Computed values

LDA+SOC gives MoW<sub>2</sub> [No. 164] (on the lattice of TiW2) a DOS within ~0.2 eV of E<sub>F</sub> of 0.508 states/eV per atom and a mean Fermi velocity ⟨v<sub>F</sub>⟩ of 7.565 10⁵ m/s.
rev-vdW-DF2 gives TiCd [No. 129] (+3% biaxial strain in the (001) plane, other dimensions held) a DOS within ~0.2 eV of E<sub>F</sub> of 0.750 states/eV per atom, a mean Fermi velocity ⟨v<sub>F</sub>⟩ of 3.012 10⁵ m/s and an average in-plane normal stress (+ tensile, − compressive) of 5.335 GPa.
PBEsol predicts that Ti<sub>2</sub>CuAl [No. 123] has a DOS within ~0.2 eV of E<sub>F</sub> of 0.903 states/eV per atom, a Hill-averaged shear modulus G<sub>H</sub> of 64.91 GPa, a Hill-averaged Young's modulus of 167.1 GPa, an elastic stiffness coefficient c<sub>11</sub> of 184.2 GPa, an elastic stiffness coefficient c<sub>12</sub> of 92.61 GPa and an elastic stiffness coefficient c<sub>13</sub> of 110.9 GPa.
PBEsol predicts that KTaS<sub>3</sub> [No. 221] has a DOS within ~0.2 eV of E<sub>F</sub> of 0.357 states/eV per atom.
PBEsol gives AgCNi<sub>3</sub> [No. 221] (on the lattice of MgCNi3) a DOS within ~0.2 eV of E<sub>F</sub> of 0.911 states/eV per atom, a spin polarization near the Fermi level of 9.98 % and a maximum site-projected spin moment of 0.151 Bohr magnetons.
WC predicts that MoCu<sub>2</sub>Al [No. 216] has a DOS within ~0.2 eV of E<sub>F</sub> of 1.068 states/eV per atom, a mean Fermi velocity ⟨v<sub>F</sub>⟩ of 2.141 10⁵ m/s, a spin polarization near the Fermi level of 8.34 % and a maximum site-projected spin moment of 0.480 Bohr magnetons.
optB88-vdW predicts that gamma-titanium monoaluminide [No. 123] (+1.5% biaxial strain in the (001) plane) has a DOS within ~0.2 eV of E<sub>F</sub> of 0.913 states/eV per atom, a mean Fermi velocity ⟨v<sub>F</sub>⟩ of 3.622 10⁵ m/s, a Drude plasma energy ħω_p averaged over directions of 4.731 eV, a ħω_p,ab of 4.937 eV, an intraband plasma energy for polarisation parallel to the c axis of 4.289 eV and a ρ<sub>0λ</sub> averaged over transport directions of 9.022 10⁻¹⁶ Ω m².
PBEsol predicts that CrB-type vanadium monoboride [No. 63] has a DOS within ~0.2 eV of E<sub>F</sub> of 0.291 states/eV per atom, a mean Fermi velocity ⟨v<sub>F</sub>⟩ of 4.020 10⁵ m/s, a Drude plasma energy ħω_p averaged over directions of 4.219 eV and a ρ<sub>0λ</sub> averaged over transport directions of 12.58 10⁻¹⁶ Ω m².
LDA predicts that elemental lithium [No. 229] has a DOS within ~0.2 eV of E<sub>F</sub> of 0.484 states/eV per atom and a mean Fermi velocity ⟨v<sub>F</sub>⟩ of 8.136 10⁵ m/s.
WC gives HfMoCN [No. 156] a DOS within ~0.2 eV of E<sub>F</sub> of 0.357 states/eV per atom and a mean Fermi velocity ⟨v<sub>F</sub>⟩ of 3.578 10⁵ m/s.
PBEsol predicts that TiNbSiGe [Cmm2] has a DOS within ~0.2 eV of E<sub>F</sub> of 0.513 states/eV per atom, a mean Fermi velocity ⟨v<sub>F</sub>⟩ of 4.090 10⁵ m/s, a Hill-averaged shear modulus G<sub>H</sub> of 67.00 GPa, a Hill-averaged Young's modulus of 175.0 GPa, a Drude plasma energy ħω_p averaged over directions of 4.693 eV and a ρ<sub>0λ</sub> averaged over transport directions of 13.13 10⁻¹⁶ Ω m².
r²SCAN predicts that Hg2S [Pn-3m] (remark: doubtful) has a DOS within ~0.2 eV of E<sub>F</sub> of 0.695 states/eV per atom.